| compound | system | theory | Ga-P Wiberg bond order (bond to the leaving group) | intrinsic atomic orbital charge on the central Ga [e] | intrinsic atomic orbital charge on the leaving P [e] | Ga-O Wiberg bond order (forming bond) |
|---|---|---|---|---|---|---|
| the first transition state in the aqueous cleavage of the Ga-P bond of Ga(OH)2(H2O)-PH2 (a cluster model of GaP) by H3PO4 | 6 further explicit waters, etchant at 1 mol/L, a path on which the metal first binds the new group; at this point: Ga-O forms | ωB97M-V/SMD//B3LYP-D4 | 0.98 | 1.06 | -0.19 | 0.15 |